Ag3SbSe4 in I-42m was studied in HSE06+D3, where its formation energy from the elements equals -0.11 eV per atom.
Cs3AgSe2 in R-3c was studied in HSE06 hybrid DFT, where its calculated minimum direct energy gap equals 2.78 eV and its calculated band gap in the presence of spin-orbit coupling equals 2.69 eV.
RbScSnO4 in Pm was studied in r2SCAN meta-GGA, where its shear modulus μ equals 35 GPa and its Young's modulus equals 90 GPa.
beta-InGaO3 was studied in r2SCAN+rVV10, where its total magnetic moment per atom equals 0.00 μB/atom.
Within r2SCAN meta-GGA, Zr14Al28C35N in R3 (no spin) is found to have a ρ of 4.43 g/cc, an energy of cohesion of 6.29 eV per atom and a DOS at the Fermi level of 0.084 per eV per atom.
Within r2SCAN meta-GGA, VCo2Ga4 in R-3m is found to have a formation energy from the elements of -0.20 eV per atom.
Within DD-RSH-CAM with spin-orbit coupling, AgZn2BO4 in I-42m is found to have a calculated band gap Eg of 3.33 eV.
Within r2SCAN meta-GGA, Bi at infinite dilution in MoB3 in R-3m is found to have a ΔH_sol(Bi) of 7.76 eV, a heat of solution of bismuth at its solubility limit of 7.76 eV and a relaxation volume of the Bi solute of 12.2 Å^3.
MnFe2Co3 in P4/mmm (compare: elements) was studied in DFT-LDA, where its volume V calculated within the local density approximation (LDA) equals 10.67 Å3/atom, its E_f (LDA) equals 0.129 eV per atom and its largest magnetic moment on any atom from DFT-LDA equals 2.68 Bohr magnetons.
Within r2SCAN+rVV10, Hf3Ge2 in P4/mbm is found to have a compression modulus of 146 GPa.
Within r2SCAN meta-GGA, Ca2Nd2FeNb3O14 in P2/c is found to have a compression modulus of 167 GPa.
Within r2SCAN meta-GGA, Cu3FeSe4 (1 0 0) in P-43m is found to have a vacuum work function of 4.98 eV.
Within r2SCANh, In3AsS2 in Pmma is found to have a formation energy from the elements of -0.58 eV per atom.
The (221) surface of FeSe2 in Pa-3 (no spin) was studied in r2SCAN meta-GGA, where its γ_surf equals 1.17 J/m².
Within r2SCAN meta-GGA, Ba24HfMo7O48 in P1 is found to have a formation energy from the elements of -2.81 eV per atom.
In2MoO6 in P42/mnm was studied in r2SCANh, where its volume equals 12.2 Å3/atom.